DFT results

Calculations on orthorhombic Y₈P₄TeSe₃ (Imm2) (at 1 GPa) with SG4 yield a volume of 23.0 Å³ per atom.
With MACE-MPA-0 (machine-learned potential), we obtain for orthorhombic HfGe₂SiO₈ (Cmmm) a volume of 9.9 Å³ per atom.
With LDA, we obtain for orthorhombic intermetallic YNi₂Zn (Pmma) a density of states within about 0.2 eV of the Fermi level of 0.705 states/eV per atom.
Calculations on NaAgTa2N4 (P1) with r²SCAN yield a mean electron mass of 0.59 electron masses.
Calculations on orthorhombic La₅N₄As (Immm) with SevenNet-0 (machine-learned potential) (remark: without LO-TO splitting) yield a top optical phonon of 402 cm⁻¹.
With MS-PBEl, we obtain for Sr2IrPtGa4 (Amm2) (-0.75% biaxial strain in the (001) plane) a density of states within about 0.2 eV of the Fermi level of 0.437 states/eV per atom.
With B3LYP, we obtain for triclinic K₂Sb₂TeSe₃ (P1) (on the lattice of Rb2Sb2TeSe3) a calculated band gap of 2.42 eV.
Calculations on orthorhombic potassium lanthanum titanium oxide (KLaTi₂O₆) (Amm2) with MACE-MPA-0 (machine-learned potential) yield an energy of formation of -3.20 eV per atom.
Calculations on Y3FeMg5 (P-62m) with SevenNet-l3i5 (machine-learned potential) (remark: not the ground state; doubtful: it relaxed to a cell whose proportions differ from the given one's by over 8%) yield a volume of 24.1 Å³ per atom.
With LDA, we obtain for monoclinic intermetallic Ta₂Pd₄Hg₃ (C2/m) (on the lattice of Ta2Pd4Au3) a density of states within about 0.2 eV of the Fermi level of 0.567 states/eV per atom.
Calculations on monoclinic chromium manganese selenide (CrMnSe₄) (C2/m) with rVV10 yield a lowest optical phonon at the zone centre (negative if imaginary) of 86.14 cm⁻¹.
Calculations on tetragonal intermetallic Hf₄Fe₃Co (P4/mmm) with GGA-PBEsol yield an elastic constant C13 of 130.8 GPa, an elastic constant C33 of 259.6 GPa, an elastic constant C44 of 64.83 GPa, a largest spin moment on one atom of 0.343 μB, a Poisson's ratio (Hill average) of 0.327 and a longitudinal speed of sound in a polycrystal of 4.589 km/s.
With rev-vdW-DF2, we obtain for Hf4Ag3PdCu4 (Fmm2) a density of states within about 0.4 eV of the Fermi level of 0.454 states/eV per atom.
With CHGNet 0.3.0 (machine-learned potential), we obtain for orthorhombic cesium neptunium copper sulfide (CsNpCuS₃) (Cmcm) (+3% uniaxial strain along [010]) an energy relative to the unstrained cell of 1.418 meV/atom and a uniaxial stress, positive in tension of 0.630 GPa.
With MVS, we obtain for orthorhombic strontium copper selenide (SrCuSe₂) (Cmcm) (+2.4% biaxial strain in the (001) plane) a density of states within about 0.2 eV of the Fermi level of 0.142 states/eV per atom.
With SevenNet-0 (machine-learned potential), we obtain for hexagonal intermetallic Zr₂Sn (P6₃/mmc) a bulk modulus of 106 GPa.